First-principles data

Task: estimate the r2SCAN result for diffusion of the pair of substitutional W and a vacancy on Al sites along the Σ5 (310)[001] symmetric tilt grain boundary in CsCl-type IrAl (remark: not checked against measurements; not relaxed in its magnetic state).
Answer: defect formation energy at the boundary minus that of the same defect in bulk IrAl -1.50 eV